DFT results

We ran r²SCAN on Si2TaW (Pmmm) (under an applied pressure of 3 GPa) and found that its density of states within about 0.2 eV of the Fermi level is 0.476 states/eV per atom and its mean Fermi velocity is 7.209 10⁵ m/s.

When Ir2TlGe2 (P-3m1) is calculated with PET-OMat-S (machine-learned potential), the lowest optical phonon at the zone centre (negative if imaginary) is 17.89 cm⁻¹.

When Si3Ge3N8 (Pm) (+1.5% biaxial strain in the (010) plane) is calculated with PBEsol, the mean in-plane stress, positive in tension is 6.872 GPa.

When HfS4Zr (P-3m1) ((0001) in-plane biaxial strain of +4.5%) is calculated with LDA, the energy relative to the unstrained cell is 40.96 meV/atom and the mean in-plane stress, positive in tension is 6.585 GPa.

We ran LDA on CaZnO2 (P3m1) and found that its lattice constant a is 3.461 Å, its lattice constant c is 5.375 Å, its density is 4.092 g/cm³, its mean distance to the nearest neighbour is 2.003 Å, its shortest distance from Zn to its first shell of neighbours is 1.915 Å and its longest distance from Zn to its first shell of neighbours is 2.056 Å.

When NaBiTe2 (P4/mmm) is calculated with LAK, the mean Fermi velocity is 3.377 10⁵ m/s.

When NaLaHfTiO6 (F-43m) is calculated with LAK, the formation energy is -3.47 eV per atom.

When Co2NiPd3Si3 (Pm) (in the unit cell of Pd3Pt2NiSi3) is calculated with vdW-DF-C09, the magnetic moment is 0.15 μB per atom.

We ran PBE on Ba2BiNbO6 (P4/mmm) and found that its density is 6.868 g/cm³, its mean distance to the nearest neighbour is 2.271 Å, its lattice constant a is 4.333 Å, its lattice constant c is 8.660 Å and its mean distance from the Ba site to its 12 nearest neighbours is 3.066 Å.

We ran HSE06@PBE on tetragonal BiClO (uniaxial [110] strain of +4.5%) and found that its computed smallest direct gap is 3.682 eV. As measured, unstrained BiClO (P4/nmm) has a smallest direct gap of 3.5 eV (298 K, optical absorption).

When HgSr3 (Fm-3m) (in the unit cell of Sr3In) is calculated with PET-OMAD-S (machine-learned potential) (remark: without LO-TO splitting), the highest zone-center phonon is 116 cm⁻¹.

We ran LDA on CdF6Si (P4/mmm) and found that its density of states within about 0.2 eV of the Fermi level is 0.082 states/eV per atom.